Simulation summary

crystal & symmetry & measured & theory & remark & formation energy per atom [eV per atom] \\
\hline
Ti2W2Co2CuPt & Fmmm, #69 & - & rev-vdW-DF2 & - & -0.14 \\
TaNb2As5 & Cmc21 & - & PET-OMat-S (machine-learned potential) & - & -0.19 \\
Ta3V2CN4 & P3m1, #156 & - & LDA & - & -1.27 \\
PtSn & Pnma, #62 & PtSn (NiAs type, P63/mmc): formation enthalpy -117 kJ/mol (298 K) & rMS-RPBEl & - & -0.55 \\
WVO4 & Imm2, #44 & - & r2SCAN & doubtful & -2.23 \\
ScZrRh2 & P4/mmm & - & LDA & - & -0.90 \\
Al3GaSb3P & R3m & - & PBEsol & - & -0.18 \\
In2TaAlB8 & P6/mmm & - & PBEsol & - & 0.02 \\
WNi3Ga2 & P4/mmm, #123 & - & PBEsol & - & -0.27 \\
WTi4C5 & P-6m2, #187 & - & PBEsol & - & -0.22 \\
In2Ga2AlAs5 & I-4m2, #119 & - & HSE06 & doubtful: it includes the strain energy of another functional's geometry & -0.44 \\
Pb5GeSe6 & C2/m, #12 & - & PBEsol & - & -0.47 \\